{"compound": "HF2⁻-induced splitting of Si(OSiH3)F2-OSiH3 (SiO2 model cluster) at its Si–O bond under aqueous conditions", "system": "2 extra explicit H2O, [etchant] = 1 M, associative pathway", "method": "PBE0-D3(BJ)/SMD//B3LYP-D4", "remark": "this method missed its lab check", "free energy of the pre-reaction complex with respect to the isolated reactants at 25 °C [kJ mol⁻¹]": 27.5, "ΔG of TS1 for Si-F bond formation at 25 °C with respect to the separate reactants [kJ mol⁻¹]": 31.3, "ΔG of the first intermediate (adduct) vs. separated reactants at 25 °C [kJ mol⁻¹]": 8.2, "free energy of the Si–F bond-forming/H-transfer transition state TS2 at 25 °C relative to the reactants at infinite separation [kJ mol⁻¹]": 40.1, "Gibbs free energy change from the separated reactants to the second intermediate, an adduct, at 25 °C [kJ mol⁻¹]": 32.3, "G(INT3, adduct) − G(separated reactants) at 25 °C [kJ mol⁻¹]": 8.8}
{"compound": "amorphous Ta2O5 with 4.7 OH per nm²", "system": "reaction O-H* + AlCl3 → O-AlCl2* + HCl (first ligand exchange), 1.27 nm² cell", "method": "rev-vdW-DF2//r2SCAN+rVV10", "remark": "r2SCAN+rVV10 missed its lab check on barriers; a higher saddle may lie on the way; one patch of a glass that a learned potential made", "apparent barrier referenced to separated reactants [eV]": -1.47, "Ea,rev (from an intermediate) [eV]": 0.57}
{"compound": "the gas-phase protolysis SiHI2OH + H2O → SiI2(OH)2 + H2", "method": "ωB97X-D3(BJ)", "length of the newly formed Si–O bond in the first product [Å]": 1.62, "Si–O Mayer bond order in the first product (new bond)": 1.34, "Si Hirshfeld charge (first product) [e]": 0.38, "length of the hydrogen–hydrogen bond formed in the second reaction product [Å]": 0.76, "Mayer bond order of the new H-H bond in the second product": 1.00}
{"compound": "Al2Sc", "space_group": "Fd-3m", "method": "DFT (r2SCAN)", "remark": "not checked against measurements", "ballistic conductance per cross-sectional area of the bulk crystal for [10-1] transport at room temperature [×10¹⁵ S/m²]": 0.544}
{"compound": "amorphous InGaO_x (In/Ga = 1/5)", "system": "O atom (bonded to 3 Ga; 3.08 Å from the defect) at an O vacancy holding one H (charge -1; as H on metal; the missing O was bonded to 4 Ga; nearest metals Ga at 1.4 Å, Ga at 1.8 Å, Ga at 2.3 Å, Ga at 2.5 Å and Ga at 3.3 Å)", "method": "DFT (r2SCAN)", "remark": "such values missed their lab check; a learned potential made the glass; it may ionize in a larger cell; metals trap two of the electrons, and in HSE06 such forms are almost never as stable as charge +1", "¹⁷O quadrupolar coupling constant C_Q [MHz]": 5.21, "ηQ": 0.24}
{"compound": "bulk MnCl2 crystal", "space_group": "R-3m", "system": "etch reaction MnCl2(s) + 2 CNCH3(g) → MnCl2(CNCH3)2(g)", "method": "rev-vdW-DF2//r2SCAN+rVV10", "remark": "only r2SCAN+rVV10 has a lab check's verdict", "energy of the overall reaction per atom removed [eV]": 0.08}
{"compound": "the reaction Sc(N(CH3)2)3* → Sc(N(CH3)2)2* + N(CH3)2* on Al/Sc-terminated Al3Sc(111) precovered with 3.4 N(CH3)2 per nm²", "system": "2.03 nm² cell", "method": "harmonic transition-state theory on rev-vdW-DF2", "remark": "this method missed its lab check on clean surfaces' barriers; the layer rearranges into a higher form than its reference, and a lower one may exist; an adsorbed state may be short-lived; may be too fast, as any rise to the separated fragments isn't counted", "log10 kf(200 °C) in s⁻¹": 1.8, "log10 kf(300 °C) in s⁻¹": 3.7, "log10 kf(400 °C) in s⁻¹": 5.1}
{"compound": "interstitial O near the interface of amorphous Al2O3 on bixbyite In2O3(001)", "system": "5.0 Å into the amorphous Al2O3 from interface 1, bonded to 2 Al + 1 O at charge 0, bonded to 3 Al at charge -2", "method": "hybrid DFT (HSE06)", "remark": "one site in one model; a metastable level; its depth differs with its charge; this method missed its lab check", "E(0/-1) − EV in bixbyite In2O3 [eV]": 2.54, "transition level below conduction band of bixbyite In2O3 (0/-1) [eV]": 0.06, "thermodynamic charge-state transition energy (0/-1) measured from the valence band top of amorphous Al2O3 [eV]": 2.51, "EC − Et (0/-1, a-Al2O3) [eV]": 2.93, "E(-1/-2) − EV in bixbyite In2O3 [eV]": 1.67, "transition level below conduction band of bixbyite In2O3 (-1/-2) [eV]": 0.94}
{"compound": "HfZrO4", "space_group": "Pc", "system": "La on Zr's site next to a vacancy of O, polar orthorhombic phase, Hf and Zr in alternate (001) planes, charge +1, on the O site with 2 Zr at 2.04 to 2.16 Å and 1 Hf at 2.13 Å", "method": "DFT (r2SCAN)", "remark": "such values missed their lab check", "oxygen 1s initial-state core-level shift (CLS) in binding energy with respect to the pristine crystal, for the one atom with the lower value among 2 inequivalent types 3.0 Å from the center of the defect [eV]": -0.24, "O 1s BE(defective) − BE(pristine), initial state only, single atom, higher-valued of 2 kinds of site at 3.0 Å from the defect centre [eV]": 0.26, "initial-state ΔBE(O 1s) vs. defect-free crystal (single atom at r = 3.1 Å from defect center) [eV]": 0.63, "initial-state ΔBE(O 1s) vs. defect-free crystal (single atom at r = 3.2 Å from defect center) [eV]": 0.30, "initial-state ΔBE(O 1s) vs. defect-free crystal (single atom at r = 3.3 Å from defect center) [eV]": -0.01, "initial-state ΔBE(O 1s) vs. defect-free crystal (single atom at r = 3.4 Å from defect center) [eV]": 0.15}
{"compound": "cubic Y2O3", "system": "F at the O position, spin-polarized, total moment 1 μB at charge state 0 and 0 μB at charge state -1, not the lowest-energy structure but a metastable one at charge state -1", "method": "DFT (r2SCAN)", "remark": "a lower electronic state was found; one charge would lose its carrier to a band; the host also self-traps holes; such values missed their lab check", "0 K emission peak width (FWHM) for capture of a VBM hole by the -1 charge state [eV]": 0.47}
{"compound": "SiCl2CH3(ads) → SiClCH3(ads) + Cl(ads) on HfSi(210) (Si termination, b < c < a setting)", "method": "harmonic transition-state theory on r2SCAN+rVV10//rev-vdW-DF2", "remark": "the same calculation in rev-vdW-DF2 missed its lab check on barriers", "log10 kf(200 °C) in s⁻¹": 11.7, "log10 kf(300 °C) in s⁻¹": 12.0, "log10 kf(400 °C) in s⁻¹": 12.1, "300 °C reverse rate constant per site at unit coverages, log10(k/s⁻¹)": 9.3}
{"compound": "initially unpassivated, dimerized silicon (100) in the buckled p(2×2) structure, after adsorbing 0.8 sulfur atoms per nm²", "system": "removal of one surface atom as Si(g), 1.18 nm^2 surface supercell", "method": "RPBE//r2SCAN+rVV10", "remark": "not checked against measurements; an upper bound", "energy required for removal at the least strongly held site found, any ligands being taken from the surface [eV]": 4.27}
{"compound": "Cu", "space_group": "Fm-3m", "system": "free-standing (111) slab, 1.24 nm thick,, slab of 6 atomic layers, ordered Cl adlayer (9 atoms/nm²) on the top surface, 300 K, transport along [1-21]", "method": "DFT (r2SCAN)", "remark": "not checked against measurements; the adsorbed atoms are so close that they probably repel and overlap", "G_ball/W [G₀/nm]": 17.6, "ballistic conductance normalised to cross-sectional area [×10¹⁵ S/m²]": 1.10, "ratio of ballistic conductance per cross-sectional area to that of the bulk": 0.973, "fraction of bulk conductivity at the same constant scattering time": 0.843, "ballistic conductance ratio G/G_clean (same crystallographic direction)": 0.974}
{"compound": "TaC", "space_group": "Fm-3m", "system": "free-standing (100) slab, 0.67 nm thick,, 3-atomic-layer-thick film", "method": "PBEsol + non-self-consistent spin-orbit coupling on rescaled r2SCAN geometries", "g(EF), electronic density of states per atom at the Fermi level [states/(eV atom)]": 0.326}
{"compound": "h-BN", "space_group": "P63/mmc", "system": "defect pair of Be at the B position and a N-on-B antisite defect, at the experimental lattice constant, q = 0, point group Cs", "method": "DFT (PBEsol)", "mean N–N distance (defect N to 2 neighbours) [Å]": 1.360}
{"compound": "interstitial oxygen in amorphous InGaZnO4 quenched at 270 K/ps", "system": "at a site where it rests at charge 0 as a peroxide ion, with O bonded to Ga at 1.84 Å, Zn at 2.01 Å, and O bonded to In at 2.13 Å", "method": "HSE06 (relaxed in HSE06)", "remark": "a learned potential made the glass; not checked against measurements, and a related check on crystals missed; one site in one model; a lower form of another sort isn't counted", "effective electron–electron correlation energy U [eV]": -0.69}
{"compound": "Ga-terminated GaAs(001) capped with Al2O3", "system": "O atom (bonded to 1 Al at 1.78 Å and 2 Ga at 1.87 to 2.08 Å; 2.1 Å from the defect's centre; 0.4 Å into the amorphous Al2O3 from the interface) at a Ga dangling bond (backed by two As and one O) (charge -1; 0.1 Å into the GaAs from the interface) in a stack", "method": "PBEsol ΔSCF on HSE06 geometries", "remark": "atoms' shifts narrowly missed their lab check; one small model of the interface", "O 1s chemical shift from the average binding energy in the bulk-like region of the amorphous Al2O3 in the absence of the defect [eV]": -1.96, "initial-state term of the O 1s XPS chemical shift, measured from the mean peak position within the amorphous Al2O3 layer of the model without the defect [eV]": -0.67, "O 1s binding energy shift arising from final-state effects, relative to the average line inside the amorphous Al2O3 in the absence of the defect [eV]": -1.29}
{"compound": "reaction Rh(acac)(cod)* → Rh(CH3C(O)CHC(CH2)O)(cod)* + H* on Rh(211)", "system": "acac: acetylacetonate, cod: 1,5-cyclooctadiene", "method": "RPBE//rev-vdW-DF2", "remark": "this method puts whole depositions too far uphill", "reaction energy E_rxn, non-interacting separate adsorbates [eV]": -0.32}
{"compound": "amorphous GaZnO_x (Ga/Zn = 5/1)", "system": "O atom (bonded to 3 Ga; 3.34 Å from the defect) at interstitial H (charge +1; as a hydroxyl; nearest metals Ga at 2.4 Å, Zn at 2.5 Å, Zn at 2.5 Å, Ga at 2.6 Å and Ga at 2.8 Å)", "method": "DFT (r2SCAN)", "remark": "not checked against measurements; a learned potential made the glass; without the cell's charged background, about 0.2 eV higher per unit of positive charge; with the core hole its sign may differ", "O 1s BE shift (initial state only) vs. mean O BE of the defect-free film [eV]": 0.65, "initial-state O 1s core-level shift (CLS) from the same atom's binding energy in the pristine structure [eV]": 0.14}
{"compound": "non-crystalline Ga2O3", "system": "O atom (bonded to 3 Ga; 2.66 Å from the defect) (the higher in coupling of 2 such) at an O vacancy holding one H (charge -1; as H on metal; the missing O was bonded to 3 Ga; nearest metals Ga at 1.5 Å, Ga at 1.8 Å, Ga at 2.2 Å, Ga at 3.3 Å and Ga at 3.4 Å)", "method": "DFT (r2SCAN)", "remark": "such values missed their lab check; a learned potential made the glass; metals trap two of the electrons", "¹⁷O quadrupolar coupling constant C_Q [MHz]": 6.72, "ηQ": 0.38}
{"compound": "vacancy-compensated Li-doped zinc-blende Zn0.67Mg0.33O (8.33% of cation sites substituted, 4.17% of O sites vacant)", "system": "relaxed lattice parameters and positions (zero stress), one Zn28Mg16Li4O46 SQS, no configurational averaging", "method": "r2SCAN+rVV10", "volume per cation [Å^3]": 23.53}
{"compound": "Ru(0001), with a quarter layer of O in hcp hollows (2×2)", "system": "band of the bend of CH bonded to two C and Ru (the 3rd highest in wavenumber of 7 such; 2 modes per cell) at the reacting site after the step RuCp2 → Ru(C5H5)* + C5H5*, 1.0 nm² cell", "method": "DFT (PBEsol)", "remark": "such values missed their lab check in r2SCAN+rVV10; the product may have lower forms", "mean harmonic wavenumber weighted by IR intensity [cm-1]": 1204}
{"compound": "CCH2CHCC* + O* -> CCHCHCC* + OH* on Ir (100)", "method": "rev-vdW-DF2", "remark": "not checked against measurements", "reaction energy E_rxn, non-interacting separate adsorbates [eV]": -0.16}
{"compound": "a shorted capacitor of wurtzite AlN (0001) between NiAl(110) electrodes", "system": "8 cation planes thick, CsCl-type NiAl strained to fit the film, abrupt single-domain model, polarized from bottom to top, with one N moved from the film's outermost layer into the electrode at the bottom interface, one per 42 Å², neutral cell", "method": "r2SCAN+rVV10", "remark": "not checked against measurements; the electrode is strained by up to 6.0%; an electrode reconstructed", "shortest vacancy–Ni distance after geometry optimization [Å]": 2.71, "shortest vacancy–N distance after geometry optimization [Å]": 2.89, "shortest vacancy–Al distance after geometry optimization [Å]": 1.78, "optimized distance between the moved N and the nearest Ni atom [Å]": 1.86, "optimized distance between the moved N and the nearest Al atom [Å]": 1.88}